Simulation summary

According to HSE06 hybrid DFT, Al7Cu6Pd [P2/m, No. 10] has an E_form of -0.31 eV/atom.
According to HSE06 hybrid DFT, ZnCu2Sr2O2Se2 [I4/mmm, No. 139] (remark: doubtful: it includes the strain energy of another functional's geometry) has an E_form of -1.57 eV/atom.
At the BLYP level, RhCo2Fe [C2/m, No. 12] (remark: doubtful: it includes the strain energy of another functional's geometry) shows an E_form of 0.10 eV/atom.
As measured, GaCuTe2 (I-42d) has a formation enthalpy of -168.2 kJ/mol. At the HSE06 hybrid DFT level, chalcopyrite GaCuTe2 (remark: doubtful: it includes the strain energy of another functional's geometry) shows an E_form of -0.43 eV/atom.
According to MACE-MPA-0 (machine-learned potential), Sn4PbO9 [C2, No. 5] has an E_form of -1.61 eV/atom.
According to r2SCAN meta-GGA, PbRb2Br4 [C2/m, No. 12] has an E_form of -1.72 eV/atom.
At the GGA-PBEsol level, GaAlTe3 [Pmm2, No. 25] shows an E_form of -0.31 eV/atom.
According to PET-OMat-S (machine-learned potential), SnAg2MgSe4 [I-42m, No. 121] has an E_form of -0.49 eV/atom.
According to MACE-MPA-0 (machine-learned potential), KRuO3 [Pm-3m] has an E_form of -1.29 eV/atom.
According to GGA-PBEsol, LiRbCs4O2Se [P4/mmm, No. 123] has an E_form of -1.17 eV/atom.
According to r2SCAN+D3(BJ), C20H8S2 [P21/c, No. 14] has an E_form of 0.00 eV/atom.
According to MACE-MPA-0 (machine-learned potential), Sr2GeS4 [P21/m] has an E_form of -1.41 eV/atom.
At the GGA-PBEsol level, SnLi4Sc [F-43m, No. 216] shows an E_form of -0.14 eV/atom.
According to GGA-PBEsol, Al2CuInO4 [P-6m2, No. 187] has an E_form of -2.20 eV/atom.
At the GGA-PBEsol level, Bi2SnCaO8 [Imm2, No. 44] shows an E_form of -1.45 eV/atom.
According to DFT-LDA, Pt2NiCo [P-6m2, No. 187] (remark: doubtful: it includes the strain energy of another functional's geometry) has an E_form of 0.01 eV/atom.
According to r2SCAN meta-GGA, HfSe [P63/mmc, No. 194] has an E_form of -1.20 eV/atom.
According to DFT-LDA, Fe2RuCrP4 [Pm, No. 6] (remark: doubtful: it includes the strain energy of another functional's geometry) has an E_form of -0.67 eV/atom.
At the r2SCAN meta-GGA level, ordered NaCd0.5Zn0.5F3 [Fm-3m, No. 225] shows an E_form of -2.59 eV/atom.
As measured, ICN (R3m) has a formation enthalpy of 166.2 kJ/mol (298 K). According to HSE06+D3(BJ), C3I3N3 [R-3c, No. 167] has an E_form of 0.19 eV/atom.
At the HSE06 hybrid DFT level, GaTl2Zr [I4/mmm, No. 139] shows an E_form of -0.10 eV/atom.
According to DFT-LDA, VWSTe3 [P3m1, No. 156] (remark: doubtful: it includes the strain energy of another functional's geometry) has an E_form of -0.36 eV/atom.
According to r2SCAN meta-GGA, Be2SrCs2F8 [R-3m, No. 166] has an E_form of -3.57 eV/atom.
According to MACE-MPA-0 (machine-learned potential), ordered Sr0.5Ca0.5TiO3 [I-42m, No. 121] has an E_form of -3.28 eV/atom.